Formula; Space group; Method; Enthalpy of formation [eV/atom]
SrCa2Co3N3; Cmmm; DFT (r2SCAN); -0.64